## monoclinic Cs<sub>2</sub>NH<sub>5</sub> [Cm]
BLYP+D3(BJ) results
remark: doubtful: it relaxed to a cell whose proportions differ from the given one's by over 8%
frequency of the lowest Γ-point optical mode (negative values denote imaginary frequencies): 37.84 cm⁻¹

## tetragonal intermetallic FePtPdNi [I-4m2]
PET-OMat-S (machine-learned potential) results
frequency of the lowest Γ-point optical mode (negative values denote imaginary frequencies): 127.3 cm⁻¹

## orthorhombic lithium ruthenium oxide (LiRuO<sub>3</sub>) [Pnma]
PBEsol results
frequency of the lowest Γ-point optical mode (negative values denote imaginary frequencies): -106.7 cm⁻¹

## MgGa2GeN4 [I-42m]
PBEsol results
frequency of the lowest Γ-point optical mode (negative values denote imaginary frequencies): 200.9 cm⁻¹

## Sc2Rh4Pt2B [I4/mmm]
SevenNet-0 (machine-learned potential) results
frequency of the lowest Γ-point optical mode (negative values denote imaginary frequencies): 54.43 cm⁻¹

## rhombohedral palladium ruthenium fluoride (PdRuF<sub>6</sub>) [R-3]
r2SCAN results
frequency of the lowest Γ-point optical mode (negative values denote imaginary frequencies): -895.4 cm⁻¹

## tetragonal intermetallic MnFeAl [I4mm]
PET-OMat-S (machine-learned potential) results
frequency of the lowest Γ-point optical mode (negative values denote imaginary frequencies): 279.4 cm⁻¹

## orthorhombic intermetallic BaCu<sub>2</sub>Ga<sub>5</sub> [Immm]
PBEsol results
frequency of the lowest Γ-point optical mode (negative values denote imaginary frequencies): 64.46 cm⁻¹

## monoclinic niobium tungsten palladium silicide (NbWPd<sub>2</sub>Si<sub>2</sub>) [P2<sub>1</sub>/m]
PBEsol results
frequency of the lowest Γ-point optical mode (negative values denote imaginary frequencies): 86.08 cm⁻¹

## Pd5Au [Cmmm]
EAM (force field) results
frequency of the lowest Γ-point optical mode (negative values denote imaginary frequencies): 98.17 cm⁻¹

## rhombohedral intermetallic Ba<sub>2</sub>CaAu [R3m]
PET-MAD-S 1.6 (machine-learned potential) results
frequency of the lowest Γ-point optical mode (negative values denote imaginary frequencies): 29.45 cm⁻¹

## AlNaFr2Cl6 [Fm-3m]
PBEsol results
frequency of the lowest Γ-point optical mode (negative values denote imaginary frequencies): 42.53 cm⁻¹

## tetragonal intermetallic YTi<sub>2</sub>Co<sub>2</sub> [I4/mmm]
SevenNet-0 (machine-learned potential) results
remark: doubtful: it relaxed to a cell whose proportions differ from the given one's by over 8%
frequency of the lowest Γ-point optical mode (negative values denote imaginary frequencies): 116.2 cm⁻¹

## hexagonal intermetallic Hf<sub>3</sub>RhCo<sub>2</sub>Al<sub>3</sub> [P-62m]
SevenNet-0 (machine-learned potential) results
frequency of the lowest Γ-point optical mode (negative values denote imaginary frequencies): 60.22 cm⁻¹

## monoclinic intermetallic Mg<sub>2</sub>PdAu<sub>8</sub> [C2/m]
PBEsol results
frequency of the lowest Γ-point optical mode (negative values denote imaginary frequencies): 58.15 cm⁻¹

## tetragonal intermetallic YCu<sub>4</sub>Zn<sub>2</sub> [I4/mmm]
PBEsol results
frequency of the lowest Γ-point optical mode (negative values denote imaginary frequencies): 102.1 cm⁻¹

## Sc2Pt2Ga [Immm]
PBEsol results
frequency of the lowest Γ-point optical mode (negative values denote imaginary frequencies): 55.77 cm⁻¹

## trigonal CdHgSSe [P3m1]
LDA results
frequency of the lowest Γ-point optical mode (negative values denote imaginary frequencies): 18.19 cm⁻¹

## Sr5N2Se2 [C2/m]
PBEsol results
frequency of the lowest Γ-point optical mode (negative values denote imaginary frequencies): 54.84 cm⁻¹

## NiCuZnAl [F-43m]
PET-OMat-S (machine-learned potential) results
frequency of the lowest Γ-point optical mode (negative values denote imaginary frequencies): 147.9 cm⁻¹

## tetragonal intermetallic Ba<sub>6</sub>CaMg [I4/mmm]
PBEsol results
frequency of the lowest Γ-point optical mode (negative values denote imaginary frequencies): 41.68 cm⁻¹

## trigonal BaCuTeO<sub>6</sub> [P312]
SevenNet-0 (machine-learned potential) results
frequency of the lowest Γ-point optical mode (negative values denote imaginary frequencies): 85.15 cm⁻¹

## tetragonal Ga<sub>2</sub>AlNP<sub>2</sub> [I-4m2]
PET-OMat-S (machine-learned potential) results
frequency of the lowest Γ-point optical mode (negative values denote imaginary frequencies): 115.2 cm⁻¹

## rhombohedral intermetallic TiCo<sub>2</sub>Al<sub>2</sub> [R3m]
PBEsol results
frequency of the lowest Γ-point optical mode (negative values denote imaginary frequencies): 76.45 cm⁻¹